[r²SCAN] bcc sodium: magnetization M = 0.00 Bohr magnetons per atom
[r²SCAN] β-uranium disilicide: magnetization M = 0.00 Bohr magnetons per atom